PBEsol run on tetragonal CuAl2 in I4/mcm, off-center substitutional S at the Al site (remark: not checked against measurements) finished: ΔEf relative to the most stable S site (Cu-rich limit set by E_f = 0 for a native defect) = 0.00 eV, ΔEf relative to the most stable S site (Al-rich limit set by E_f = 0 for a native defect) = 0.14 eV, formation energy relative to the most stable S site, at the midpoint of the chemical potential range = 0.00 eV